ML ZrOI2 (structure type: NbOI2), geometry optimization started from a polar phase by DFT-r2SCAN (remark: not checked against measurements; it has no polar well) → lattice constant along the metal–oxygen chains 3.987 Å, lattice vector length along the halogen-bridged axis 8.321 Å, thickness d (outermost atomic plane to outermost atomic plane) 4.18 Å, metal pairing distortion, long minus short metal–metal distance across the halide bridges 0.001 Å
2H-tungsten(IV) selenide, Cl(Se)–Cl(Se), 2H polytype, at the measured lattice, charge 0, D3h symmetry, atom: one of the defect's two Cl, with 3 W as neighbours by DFT-PBEsol (remark: the structure may be metastable in r2SCAN) → largest wavenumber from the one-atom partial Hessian (rest of the lattice frozen) 242 1/cm
amorphous multicomponent oxide with In, Ga and Zn cations in a mole ratio of 1:2:1, Zn atom (bonded to 4 O; 2.88 Å from the defect) at interstitial H (charge -1; as H on metal; nearest metals Zn at 1.6 Å, Zn at 1.8 Å, Zn at 2.9 Å, In at 3.3 Å and Ga at 3.5 Å) by DFT-r2SCAN (remark: not checked against measurements; a learned potential made the glass; usually not the lowest form at this charge; includes a lasting rearrangement of the glass; without the cell's charged background, about 0.2 eV higher per unit of positive charge; with the core hole its sign may differ) → initial-state Zn 1s core-level binding energy shift relative to the Zn average in the defect-free film -0.33 eV, initial-state contribution to the Zn 1s binding energy shift, referenced to the same atom with no defect present 0.16 eV
amorphous In-Ga-O with In:Ga = 3:1, In atom (bonded to 5 O; to 6 O without the defect; 2.59 Å from the defect) at an O vacancy (charge 0; the missing O was bonded to 4 In; nearest metals In at 1.7 Å, In at 2.3 Å, In at 2.6 Å, In at 2.7 Å and Ga at 2.9 Å) by HSE06 on r²SCAN geometries (remark: such values missed their lab check, which had only other elements; a learned potential made the glass; it may ionize in a larger cell) → ¹¹⁵In quadrupolar coupling constant C_Q 179 MHz
ordered Mg0.5Zn0.5Se (P-4m2), Sr(Zn), alloy with ordered site occupancies by r²SCAN+rVV10 → nearest-neighbor Sr-Se distance (charge state +1) 2.88 Å, distance of the Sr atom from the lattice site, charge +1 0.32 Å
O vacancy with 2 N in place of 2 O beside it near the interface of amorphous Al2O3 on monolayer MoS2, depth in a-Al2O3 = 1.5 Å, relative to interface 1 by r²SCAN+rVV10 (remark: one site in one model; a metastable level in HSE06; includes a wider rearrangement of the stack; its depth differs with its charge; the same calculation in HSE06 missed its lab check) → (+3/+2) charge transition level above the VBM of monolayer MoS2 0.37 eV
rearranged bare β-Ga2O3(010) after HCl adsorption to a coverage of 15.3 nm⁻², periodic surface cell, 1.37 nm² in area by r²SCAN+rVV10 (remark: a rebuilt layer, which a real surface needn't reach) → mean Bader charge before modification of surface O bonded to 1 H of the added atoms -1.28 e, mean d(O–Ga) of intact back bonds, pre-modification, surface O receiving 1 added H 1.911 Å
silicon vacancy near the interface between SiO2 and Si(001) in model 3, site with 4 bonded Si neighbours, 4.9 Å into Si from interface 1 by TASK (remark: one site in one model; one charge is only metastable; the same calculation in HSE06 missed its lab check) → thermodynamic transition level ε(+2/+1) relative to the Si valence band maximum -0.42 eV
step N2O* → NO* + N* on hfac-precovered Rh(111) (1.3 hfac/nm²), 1.57 nm² cell, hfac: hexafluoroacetylacetonate by harmonic transition-state theory on optB88-vdW//rev-vdW-DF2 (remark: the same calculation in rev-vdW-DF2 missed its lab check on clean surfaces' barriers) → log₁₀ of the forward rate constant k_f (s⁻¹) at 200 °C 9.8, log₁₀ of the forward rate constant k_f (s⁻¹) at 300 °C 10.3, log₁₀ of the forward rate constant k_f (s⁻¹) at 400 °C 10.6, log10 of the site-normalized backward rate constant in s⁻¹ at unit coverages, 300 °C -5.3, log10 of the reactive sticking coefficient at 300 °C, neglecting site blocking by the layer -1.1
α-aluminum(III) oxide (R-3c), La(Al)–V(O), spin state with total moment 0 μB for defect charge +2 and 1 μB for defect charge +1, metastable form of the defect at charge +1 by HISS (remark: such barriers missed their lab check, and real ones can be far lower) → E_b,n (classical, CC diagram, q = +2 before capture) 1.64 eV, electron capture barrier from Marcus theory (initial charge state +2) 1.37 eV, classical thermal barrier for hole capture from the 1D configuration-coordinate model, starting charge state +1 2.12 eV, Marcus barrier for hole capture in charge state +1 2.00 eV
α-quartz germanium(IV) oxide (P3121), Al(Ge), charge 0, spin 1/2, about C1 symmetry, nucleus: O with 1 Ge at 1.82 Å and 1 Al at 1.87 Å, with the most spin by PBEsol on HSE06 geometries (remark: HSE06, which gave the structure, may spread the hole too far) → ¹⁷O hyperfine coupling (A_xx + A_yy + A_zz)/3 -19.0 MHz, anisotropic ¹⁷O hyperfine coupling constant b (A∥ = a + 2b) -79.9 MHz, eQV_zz/h at the ¹⁷O nucleus -6.27 MHz, Voronoi atomic spin population ρ 0.543 electrons
interstitial C at the coincidence interface of C54 TiSi2(001) with two sheets of graphene, coverage one atom per 0.59 nm², 1:4 matching of surface cells, rotation 0.1°, graphene strain -2.8% and -3.4%, lattice setting a ≤ b ≤ c by r²SCAN+rVV10 (remark: not checked against measurements; an idealized interface, with no sites tried inside the graphene; may depend strongly on the coverage; may not be fully relaxed; the fracture surfaces are metastable) → surface segregation energy of an interstitial solute from bulk TiSi2 onto the TiSi2 fracture surface (< 0 when bound) -2.38 eV
4H-carborundum, Cl(C)–V(C), 4H polytype, charge +2, C1 symmetry, atom: the defect's Cl, with 4 Si as neighbours by HSE06 at r²SCAN's lattice → largest wavenumber from the one-atom partial Hessian (rest of the lattice frozen) 305 1/cm
fluorinated m-ZrO2(001) (7.5 bridging F nm⁻²) after exchange of 5.6 O nm⁻² for 2 F apiece, periodic surface cell, 1.07 nm² in area by r²SCAN+rVV10 → valence band edge of the top half of the slab, referenced to the vacuum level -9.50 eV, vacuum-referenced CBM projected on the upper half of the slab -4.97 eV
amorphous indium zinc oxide (In:Zn = 5:1 in atomic ratio) with interstitial oxygen, at a site where it relaxes in charge state 0 to a peroxide ion, with O–In bonds of 2.19, 2.20 and 2.64 Å on one O and 2.13 and 2.29 Å on the other by DFT-HSE06 (remark: a learned potential made the glass; not checked against measurements, and a related check on crystals missed; one site in one model; includes a lasting rearrangement of the glass) → (0/-2) defect level above the top of the valence band 1.38 eV
TiSi2O6 in non-crystalline form, reaction Si-O + H2O → Si-OH + H-O of one molecule with one Si-O bond, product of attack on a representative 1.61 Å Si–O bond, attacked Si initially coordinated by 4 O, leaving O by 2 Si at 155° to that bond by r²SCAN+rVV10 (remark: a learned potential made the glass; other bonds change too) → Si–O distance for the scissile bond (attacked to departing atom) 3.31 Å, Si···O separation of the attacked centre and the guest molecule's O 1.65 Å, O–H distance (O from the molecule, H the transferred atom) 3.15 Å, interatomic distance between the departing O and the migrating H 0.97 Å